An H atom (neighbours Zn at 1.62 Å (which has 3 O), Zn at 1.69 Å (3 O); nearest O at 2.41 and 2.56 Å) at an O vacancy holding one H (charge -1; as H on metal; the missing O was bonded to 1 Ga and 2 Zn; nearest metals Ga at 1.5 Å, Zn at 1.7 Å, Zn at 1.8 Å, Zn at 2.7 Å and Ga at 3.3 Å) in amorphous In-Ga-Zn oxide (In:Ga:Zn = 1:3:6) was studied in HSE06 on r2SCAN geometries (remark: such values missed their lab check, which had only other elements; a learned potential made the glass; metals trap two of the electrons, and in HSE06 such forms are almost never as stable as charge +1), where its ²H QCC (C_Q) equals 0.078 MHz and its electric field gradient asymmetry parameter equals 0.29.
Within LAK on r2SCAN geometries, an H atom (neighbours Zn at 1.55 Å (which has 2 O); nearest O at 2.78 and 2.85 Å) at interstitial H (charge -1; as H on metal; nearest metals Zn at 1.6 Å, In at 2.5 Å, Zn at 2.7 Å, Zn at 3.0 Å and In at 3.1 Å) in a-InGaZnO₄ at a low density of 4.75 g/cm³ (remark: such values missed their lab check, which had only other elements; a learned potential made the glass; usually not the lowest form at this charge; includes a lasting rearrangement of the glass) is found to have a ²H QCC (C_Q) of 0.076 MHz and an electric field gradient asymmetry parameter of 0.07.